Calculated properties

Cs2KRbCa4Sb4 [I4mm] by LDA -> compression modulus 22 GPa
La2AsBi [R-3m] by HSE -> compression modulus 60 GPa
Ta2Nb3WC4 [Pm, monoclinic] by GGA-PBEsol -> compression modulus 284 GPa
Ti3C2N [I4/mmm] by GGA-PBEsol -> compression modulus 281 GPa
Hf2WN3 [Immm, orthorhombic] by GGA-PBEsol -> compression modulus 310 GPa
Ge13C [I-4m2, tetragonal] by PET-OMAD-S (machine-learned potential) -> compression modulus 73 GPa
Ti2Sn2O7 [C2/m] by MACE-MPA-0 (machine-learned potential) -> compression modulus 41 GPa
TaZrN [P4/nmm, tetragonal] by r²SCAN -> compression modulus 204 GPa
AgBiF4 [P4/mmm, tetragonal] by GGA-PBEsol -> compression modulus 80 GPa
Mo2GaC [R3m, rhombohedral] by GGA-PBEsol -> compression modulus 214 GPa
CsCl-type RuSi [Pm-3m, cubic] by r²SCAN -> compression modulus 279 GPa
ZrOsSi [P-62m] by GGA-PBEsol -> compression modulus 227 GPa
WSe3 [Imma, orthorhombic] by r²SCAN -> compression modulus 70 GPa
Cu2Al2S3Te [C2, monoclinic] by GGA-PBEsol -> compression modulus 80 GPa
TiMoRu6 [P4/mmm, tetragonal] by GGA-PBEsol -> compression modulus 298 GPa
Ag3SeF [R3, rhombohedral] by PBEsol+D3 (remark: doubtful: it relaxed to a cell whose proportions differ from the given one's by over 8%) -> compression modulus 79 GPa
In4SbP3 [Pm-3m] by GFN1-xTB (tight binding) -> compression modulus 109 GPa
ordered Rb0.5K2.5P [P3m1, trigonal] by Hartree-Fock -> compression modulus 14 GPa
LuRhH6 [R-3m, rhombohedral] by LDA -> compression modulus 97 GPa
ordered ZrAl0.5In0.5 [Pmmm, orthorhombic] by GGA-PBEsol -> compression modulus 108 GPa
PdV2O6 [C2/m, monoclinic] by GGA-PBEsol -> compression modulus 53 GPa
Ta2Ti3Ir [R-3m] by SevenNet-0 (machine-learned potential) -> compression modulus 162 GPa
CaZnSn [F-43m, cubic] by PET-MAD-S 1.6 (machine-learned potential) -> compression modulus 46 GPa
CoNi3Cu2Sn2 [Fmmm] by GGA-PBEsol -> compression modulus 177 GPa